Simulation summary

r2SCAN+rVV10 predicts that CdI₃Li (Pm) has a density of 4.76 g/cm³, an energy above competing phases of 32 meV/atom and a cohesive energy of 2.40 eV/atom. r2SCAN+rVV10 predicts that Hg₂Se₄Sn (I-42m) has a calculated least direct gap of 0.62 eV. DFT-r2SCAN gives BaKP₂V (C2/m) a formation energy of -0.88 eV/atom. r2SCANh predicts that 2H delafossite AlCuO₂ has a net magnetic moment of 0.00 μB/atom. DFT-HSE06 gives Br₂IMo (Cmcm) a largest atomic moment of 2.07 μB, a magnetisation of 0.00 T and a lead of parallel spins over the best other order of -262 meV per magnetic atom. DFT-r2SCAN gives Ni₂P₄Sr (Fddd) a volume of 16.7 Å³/atom. G0W0@r2SCAN gives F₆RbTa (R-3) a least direct gap by G0W0 from r2SCAN of 11.13 eV and an excess of the least direct gap over the band gap by G0W0 from r2SCAN of 0.02 eV. DFT-r2SCAN gives Fe₂Ga₅Zn (Pnnm) (remark: the magnetic order is undecided) a net magnetic moment of 0.12 μB/atom. DFT-r2SCAN gives NaMnZnSb2 (P3m1) a net magnetic moment of 0.81 μB/atom. r2SCAN+D4 predicts that Br₂OSe (P-1) has a net magnetic moment of 0.00 μB/atom. r2SCAN+rVV10 gives As₂Cu₃MnRb (Pnma) (remark: the magnetic order is undecided) a net magnetic moment of 0.00 μB/atom. DFT-HSE06 gives ZrSeS (P-3m1) a calculated least direct gap of 1.45 eV.